First-principles data

WMoIrAg, thin (001)-oriented layer, thickness: approx. 10 Å, indexing: ordered cell, substitution: Nb for outermost Mo by PBEsol -> WF 3.77 eV
TbIr2B2(010) surface (space group Fddd), 4.6 Å thick layer by PBEsol -> WF 4.47 eV
LaSc5Rh4(101) surface (space group P4/mmm), 12.6 Å thick layer by HSE06 -> WF 3.31 eV
ZrTi2Mn(110) surface (space group P4/mmm), 6.4 Å thick layer by r2SCAN -> WF 4.16 eV
HfNbTi3C5 (space group I4mm), (110) surface, 8.8 Å film by r²SCAN+D3(BJ)-ATM+SOC -> WF 3.98 eV
RhSn4(110) surface (space group Ccce), 11.1 Å thick layer by MS-PBEl -> WF 4.15 eV
HfZrCSb(11-20) surface (space group P-3m1), 5.1 Å thick layer by PBEsol -> WF 3.94 eV
HfPd4Al3(11-20) surface (space group R-3m), 8.8 Å thick layer by r2SCAN -> WF 4.48 eV
HfTi2AlN(110) surface (space group Cmcm), 6.0 Å thick layer by r2SCAN -> WF 3.55 eV
Y6C2PS3(010) surface (space group C2/m), 11.3 Å thick layer by TM -> WF 2.44 eV
ScZrZn2(110) surface (space group P4/mmm), 9.2 Å thick layer by HSE06 -> WF 3.89 eV
RuTlOCl4, selenium on the chlorine site in a sheet, 1 out of 16 by r2SCAN (remark: doubtful) -> WF 6.71 eV
La2NiCuGe2(11-20) surface (space group P-6m2), 8.3 Å thick layer by r2SCAN -> WF 3.68 eV
Pt4Pd4Bi(110) surface (space group I4/mmm), 12.0 Å thick layer by HSE06 -> WF 5.39 eV
RhZn(110) surface (space group Pm-3m), 6.3 Å thick layer by r2SCAN -> WF 4.88 eV
Pt6Cu5As(001) surface (space group Immm), 5.9 Å thick layer by HSE06 -> WF 5.18 eV
Zr3Se4Te2, neutral selenium vacancy (site 2 of 2) in a sheet, simulation box of 27 atoms by r2SCAN -> WF 4.78 eV
SrCu(11-20) surface (space group R-3m), 4.3 Å thick layer by HSE06 -> WF 2.73 eV
half-Heusler YbPtSb(110) surface, 11.5 Å thick layer by SOGGA -> WF 3.63 eV
Ir4PtAl5(110) surface (space group P4/mmm), 6.2 Å thick layer by r2SCAN -> WF 5.05 eV
Nb5Ru(110) surface (space group P4/mmm), 6.8 Å thick layer by PBEsol -> WF 4.54 eV
TiCo2Se3 (space group P21/m), sheet, 1 layer by r²SCAN+rVV10 -> WF 5.04 eV
Rh2Ni3(001) surface (space group Immm), 19.2 Å thick layer by WC -> WF 4.45 eV
LaYCu2Si2, thin (11-20)-oriented layer, thickness: approx. 8 Å, indexing: ordered cell, substitution: Au for outermost Cu by PBEsol -> WF 3.79 eV
TiNb2Mo3(010) surface (space group Cmm2), 6.8 Å thick layer by LDA -> WF 4.40 eV
Ba3MgGe2(100) surface (space group Ibam), 11.5 Å thick layer by PBEsol -> WF 2.76 eV
Pd4AuCu, thin (110)-oriented layer, about 12 Å thick, with silver in place of the outermost gold by HSE06 -> WF 4.90 eV
Sr2CoTcO6(100) surface (space group I4/m), 10.9 Å thick layer by N12 (remark: not the ground state) -> WF 4.47 eV
ScInGa2N4 (space group C2/m), (010) surface, 7.8 Å film by LDA -> WF 4.80 eV
Y3CoTe(110) surface (space group P21/m), 10.4 Å thick layer by HSE06 -> WF 3.13 eV
MgPtPd4(100) surface (space group Cmmm), 7.8 Å thick layer by HSE06 -> WF 4.72 eV
Ni2Cu(001) surface (space group C2/c), 8.1 Å thick layer by HSEsol (remark: doubtful: the cells may be in different spin or electronic states, so their differences needn't come from the stated change) -> WF 4.38 eV